First-principles data

| formula | space group | system | functional | remark | result |
|---|---|---|---|---|---|
| rhombohedral antimony selenide | R-3c | free holes | r²SCAN with spin–orbit coupling | The undoped crystal's own electrons and holes change the coefficient by 10 μV/K or more up to 10¹⁸ per cm³ at 300 K, up to 10¹⁹ at 600 K and up to 10²⁰ at 900 K, and the second set's often at heavier doping and lower temperature too. Those values, of which some even have their sign reversed, hang on the gap, and on giving electrons and holes the same relaxation time. r2SCAN usually makes a gap too narrow. HSE06 gives these bands a gap of 0.30 eV | Seebeck coefficient at 300 K (doping 1e+18 per cm³) 43 μV/K; Seebeck coefficient at 300 K (doping 1e+19 per cm³) 142 μV/K; Seebeck coefficient at 300 K (doping 1e+20 per cm³) 39 μV/K |
| triclinic Nb3S5 | P1 | conduction electrons | r²SCAN with spin–orbit coupling | The undoped crystal's own electrons and holes change the coefficient by 10 μV/K or more up to 10²¹ per cm³ at 300 K, up to 10²¹ at 600 K and up to 10²¹ at 900 K, and the second set's often at heavier doping and lower temperature too. Those values, of which some even have their sign reversed, hang on the overlap, and on giving electrons and holes the same relaxation time. r2SCAN can close a real gap. HSE06 gives these bands no gap | Seebeck coefficient at 300 K (doping 1e+18 per cm³) 29 μV/K; Seebeck coefficient at 300 K (doping 1e+19 per cm³) 25 μV/K; Seebeck coefficient at 300 K (doping 1e+20 per cm³) -6 μV/K; Seebeck coefficient at 300 K (doping 1e+21 per cm³) -39 μV/K |
| tetragonal bismuth oxyselenide | I4/mmm | conduction electrons | PBEsol on HSE06 bands with spin–orbit coupling | The power factor isn't converged with the carriers' mesh of wavevectors | density of states mass of all valleys at 300 K 0.22 m_e; effective density of states at 300 K 0.25 ×10¹⁹ per cm³; modelled Seebeck coefficient at 1e18 per cm3 at 300 K -260 μV/K; modelled highest power factor at 300 K 4.3 μW/(cm K²); electronic permittivity 11.1; highest phonon energy 62 meV |
| BiIrTe | P213 | - | DFT (r2SCAN) | - | vibrational free energy (50 K) 24 meV/atom; vibrational free energy (100 K) 19 meV/atom; vibrational free energy (200 K) -4 meV/atom; vibrational free energy (298 K) -38 meV/atom; vibrational free energy (600 K) -187 meV/atom; vibrational free energy (1000 K) -444 meV/atom |